First-principles data

Crystal, Symmetry, Case, Functional, Result
Na5CoSO2, P4/mmm, (001)-plane biaxial strain: -0.5%, MACE-MPA-0 (machine-learned potential), "energy relative to the unstrained cell 0.213 meV/atom; mean in-plane stress, positive in tension -0.352 GPa"
wurtzite GaSb, P63mc, "+2.4% uniaxial strain along [11-20], other dimensions held", PBE+D3, "energy relative to the unstrained cell 4.684 meV/atom; uniaxial stress, positive in tension 2.053 GPa"
WSTe, R3m, +0.5% biaxial strain in the (0001) plane, PBE+D3(BJ), "energy relative to the unstrained cell 0.651 meV/atom; mean in-plane stress, positive in tension 1.075 GPa"
NbW3Se6Te2, Pm, "+1.6% [010] uniaxial strain, lateral dimensions fixed", optB88-vdW, "energy relative to the unstrained cell 2.734 meV/atom; uniaxial stress, positive in tension 2.296 GPa"
LiNbO3-type magnesium metasilicate, -, -0.8% uniaxial strain parallel to [1-100], revPBE, "energy relative to the unstrained cell 0.741 meV/atom; uniaxial stress, positive in tension -2.973 GPa"
ordered Zr0.5Ti0.5S2, P-3m1, shear strain of +1.8% between the [0001] and [1-100] directions, PBE+D3(BJ), energy relative to the unstrained cell 0.320 meV/atom; shear stress 0.275 GPa
KAlRu2O6, Imm2, (001)-plane biaxial strain: -0.5%, MACE-MPA-0 (machine-learned potential), "energy relative to the unstrained cell 0.430 meV/atom; mean in-plane stress, positive in tension -1.242 GPa"
indium disilicate, C2/m, (001)-plane biaxial strain: +2%, GGA-PBEsol, "energy relative to the unstrained cell 5.765 meV/atom; mean in-plane stress, positive in tension 3.934 GPa"
CaF2, Fm-3m, -1% biaxial strain in the (001) plane, SevenNet-0+D3(BJ) (machine-learned potential), "energy relative to the unstrained cell 1.281 meV/atom; mean in-plane stress, positive in tension -1.496 GPa"
lutetium nickel borocarbide, I4/mmm, "+1.5% [110] uniaxial strain, lateral dimensions fixed", MACE-MPA-0 (machine-learned potential), "energy relative to the unstrained cell 2.517 meV/atom; uniaxial stress, positive in tension 4.967 GPa"
orthorhombic lanthanum vanadite, -, (001)-plane biaxial strain: -1%, SevenNet-0 (machine-learned potential), "energy relative to the unstrained cell 1.254 meV/atom; mean in-plane stress, positive in tension -1.428 GPa"
tetragonal CsAuI3, I4/mmm, "+2.4% biaxial strain in the (100) plane, other dimensions held", MACE-MPA-0+D3(BJ) (machine-learned potential), "energy relative to the unstrained cell 3.662 meV/atom; mean in-plane stress, positive in tension 0.557 GPa"
LaBiAl2O6, R32, (0001)-plane biaxial strain: -3%, GGA-PBE, "energy relative to the unstrained cell 27.99 meV/atom; mean in-plane stress, positive in tension -13.82 GPa"
InAlGa2N3P, Pm, -1% biaxial strain in the (001) plane, SevenNet-0 (machine-learned potential), "energy relative to the unstrained cell 1.517 meV/atom; mean in-plane stress, positive in tension -1.671 GPa"
In4O4SeS, P-6m2, (0001)-plane biaxial strain: -0.5%, GGA-PBEsol, "energy relative to the unstrained cell 0.584 meV/atom; mean in-plane stress, positive in tension -0.976 GPa"
FeCo3PtNi3, P4mm, "+2% [001] uniaxial strain, lateral dimensions fixed", PET-OMat-S (machine-learned potential), "energy relative to the unstrained cell 3.263 meV/atom; uniaxial stress, positive in tension 4.508 GPa"